First-principles data

DFT (r2SCAN) predicts that a La_{Ga}⁰ center (4-fold site) in Au₄Ga₃La₂Si (space group P4̄m2) (30-atom supercell) has an avg. 1NN radial relaxation around the defect (+ outward, − inward) of 0.277 angstrom and a largest host-atom relaxation distance of 0.278 angstrom. DFT (r2SCAN) gives a v_{In}⁰ center (10-fold site) in Au₃In₄ (space group C2/m) (28-atom supercell) an avg. 1NN radial relaxation around the defect (+ outward, − inward) of -0.063 angstrom and a largest host-atom relaxation distance of 0.202 angstrom. r2SCAN+D3(BJ) predicts that a Va_{Mo}⁰ center (site 1 of 3) in Mo₃S₅Se₃V (space group Pm) (24-atom supercell) has an avg. 1NN radial relaxation around the defect (+ outward, − inward) of 0.047 angstrom and a largest host-atom relaxation distance of 0.429 angstrom. DFT (r2SCAN) predicts that a v_{Se}⁰ center in BiPdSe (space group P3m1) (27-atom supercell) has an avg. 1NN radial relaxation around the defect (+ outward, − inward) of -0.011 angstrom and a largest host-atom relaxation distance of 0.062 angstrom. DFT (r2SCAN) predicts that a v_{C}⁰ center (next to 6 Ti) in ordered Hf₀.₅Ti₁.₅C (space group P3̄m1) (36-atom supercell) has an avg. 1NN radial relaxation around the defect (+ outward, − inward) of 0.062 angstrom and a largest host-atom relaxation distance of 0.063 angstrom. DFT (r2SCAN) predicts that a Ga_{Ru}⁰ center in Ga₂IrRuSr (space group I4̄m2) (25-atom supercell) has an avg. 1NN radial relaxation around the defect (+ outward, − inward) of 0.107 angstrom and a largest host-atom relaxation distance of 0.119 angstrom. DFT (r2SCAN) predicts that a neutral Ga vacancy in Ba2RhPdGa (space group P4/nmm) (30-atom cell) has an avg. 1NN radial relaxation around the defect (+ outward, − inward) of -0.178 angstrom and a largest host-atom relaxation distance of 0.184 angstrom. DFT (r2SCAN) gives a neutral S vacancy (next to 6 Sc) in Sc2ZrS3 (space group P63/mmc) (36-atom cell) an avg. 1NN radial relaxation around the defect (+ outward, − inward) of 0.038 angstrom and a largest host-atom relaxation distance of 0.052 angstrom. DFT (r2SCAN) gives a v_{Bi}⁰ center in BiLa₂Pd₂ (space group P4/mbm) (30-atom supercell) (remark: doubtful: the result may have an error that comes from the set-up or the analysis) an avg. 1NN radial relaxation around the defect (+ outward, − inward) of 0.007 angstrom. DFT (r2SCAN) predicts that a neutral In vacancy (next to 3 In and 2 Zn) in BaZnIn6 (space group P4/mmm) (32-atom cell) has an avg. 1NN radial relaxation around the defect (+ outward, − inward) of -0.191 angstrom and a largest host-atom relaxation distance of 0.414 angstrom. DFT (PBEsol) gives a Zr_{Fe}⁰ center in FeHfMnZr (space group F4̄3m) (32-atom supercell) an avg. 1NN radial relaxation around the defect (+ outward, − inward) of 0.114 angstrom and a largest host-atom relaxation distance of 0.119 angstrom. DFT (PBEsol) gives a v_{Mn}⁰ center in beta-MnO₂ (24-atom supercell) an avg. 1NN radial relaxation around the defect (+ outward, − inward) of 0.127 angstrom and a largest host-atom relaxation distance of 0.178 angstrom. DFT (r2SCAN) gives a v_{In}⁰ center (site 1 of 2) in CsI₄In₂K (space group P2/m) (32-atom supercell) an avg. 1NN radial relaxation around the defect (+ outward, − inward) of 0.202 angstrom and a largest host-atom relaxation distance of 0.288 angstrom. DFT (r2SCAN) gives a Sc_{Y}⁰ center in AgInScY (space group F4̄3m) (32-atom supercell) an avg. 1NN radial relaxation around the defect (+ outward, − inward) of -0.124 angstrom and a largest host-atom relaxation distance of 0.172 angstrom. DFT (r2SCAN) predicts that a v_{Ca}⁰ center in CaLiN (space group P4₂/mmc) (24-atom supercell) has an avg. 1NN radial relaxation around the defect (+ outward, − inward) of 0.169 angstrom and a largest host-atom relaxation distance of 0.170 angstrom. DFT (r2SCAN) gives a v_{W}⁰ center (site 2 of 3) in ordered W₀.₆₂₅Mo₀.₃₇₅ (space group P4/mmm) (32-atom supercell) an avg. 1NN radial relaxation around the defect (+ outward, − inward) of -0.022 angstrom and a largest host-atom relaxation distance of 0.048 angstrom. DFT (r2SCAN) predicts that a Hf_{Nb}⁰ center in HfN₄NbZr₂ (space group I4̄m2) (32-atom supercell) has an avg. 1NN radial relaxation around the defect (+ outward, − inward) of -0.050 angstrom and a largest host-atom relaxation distance of 0.055 angstrom. DFT (r2SCAN) gives a v_{Cd}⁰ center in cubic CdCl₃Cs (40-atom supercell) an avg. 1NN radial relaxation around the defect (+ outward, − inward) of 0.167 angstrom and a largest host-atom relaxation distance of 0.167 angstrom. DFT (PBEsol) predicts that a v_{Te}⁰ center (site 5 of 5) in ordered ZnSe₀.₃₇₅Te₀.₆₂₅ (space group Cm) (32-atom supercell) has an avg. 1NN radial relaxation around the defect (+ outward, − inward) of -0.322 angstrom and a largest host-atom relaxation distance of 1.075 angstrom. r2SCAN+rVV10 predicts that a v_{Ge}⁰ center (3-fold site) in Ge₂SbSe₃ (space group P1̄) (36-atom supercell) has an avg. 1NN radial relaxation around the defect (+ outward, − inward) of 0.033 angstrom and a largest host-atom relaxation distance of 0.312 angstrom. DFT (PBEsol) gives a Se_{S}⁰ center (site 2 of 3) in Ge₇S₃SeTe₃ (space group P1) (70-atom supercell) an avg. 1NN radial relaxation around the defect (+ outward, − inward) of 0.066 angstrom and a largest host-atom relaxation distance of 0.117 angstrom. DFT (r2SCAN) predicts that a neutral Mg-on-Ca antisite (4-fold site) in Ca4MgAg (space group P4/mmm) (24-atom cell) has an avg. 1NN radial relaxation around the defect (+ outward, − inward) of -0.300 angstrom and a largest host-atom relaxation distance of 0.311 angstrom. r2SCAN+D3(BJ) predicts that a neutral S vacancy (site 1 of 4) in Zr2TiVS8 (space group P-3m1) (36-atom cell) has an avg. 1NN radial relaxation around the defect (+ outward, − inward) of 0.346 angstrom and a largest host-atom relaxation distance of 0.368 angstrom. DFT (r2SCAN) predicts that a neutral La vacancy (site 1 of 3) in La3LuO6 (space group Pm) (30-atom cell) has an avg. 1NN radial relaxation around the defect (+ outward, − inward) of 0.307 angstrom and a largest host-atom relaxation distance of 1.561 angstrom. DFT (r2SCAN) predicts that a Sn_{Ag}⁰ center (4-fold site) in Ag₃CuLa₂Sn₄ (space group P4̄m2) (30-atom supercell) has an avg. 1NN radial relaxation around the defect (+ outward, − inward) of 0.122 angstrom and a largest host-atom relaxation distance of 0.126 angstrom. DFT (r2SCAN) predicts that a v_{Ag}⁰ center in Ag₂PtY (space group I4/mmm) (36-atom supercell) has an avg. 1NN radial relaxation around the defect (+ outward, − inward) of -0.028 angstrom and a largest host-atom relaxation distance of 0.111 angstrom. hybrid DFT (HSE06) predicts that a Hg_{Cd}⁰ center (site 1 of 2) in Cd₂HgSe₆Zn₃ (space group Cm) (36-atom supercell) has an avg. 1NN radial relaxation around the defect (+ outward, − inward) of 0.013 angstrom and a largest host-atom relaxation distance of 0.019 angstrom. DFT (PBEsol) gives a Rh_{Cr}⁰ center in CrFe₄Rh (space group F4̄3m) (24-atom supercell) (remark: doubtful) an avg. 1NN radial relaxation around the defect (+ outward, − inward) of 0.007 angstrom and a largest host-atom relaxation distance of 0.010 angstrom. DFT (r2SCAN) gives a v_{Sn}⁰ center in CSn₂Y₄ (space group I4/mmm) (35-atom supercell) an avg. 1NN radial relaxation around the defect (+ outward, − inward) of 0.084 angstrom and a largest host-atom relaxation distance of 0.194 angstrom. hybrid DFT (HSE06) predicts that a neutral Zn-on-Al antisite (site 2 of 2) in ZnAl4O7 (space group C2/c) (48-atom cell) has an avg. 1NN radial relaxation around the defect (+ outward, − inward) of 0.164 angstrom and a largest host-atom relaxation distance of 0.272 angstrom. hybrid DFT (HSE06) predicts that a v_{N}⁰ center (site 2 of 8) in Al₄InN₈Sc₃ (space group Pm) (48-atom supercell) has an avg. 1NN radial relaxation around the defect (+ outward, − inward) of -0.017 angstrom and a largest host-atom relaxation distance of 0.081 angstrom. DFT (r2SCAN) gives a v_{Sn}⁰ center (site 3 of 3) in PbS₂Sn (space group C2/m) (48-atom supercell) an avg. 1NN radial relaxation around the defect (+ outward, − inward) of 0.134 angstrom and a largest host-atom relaxation distance of 0.251 angstrom.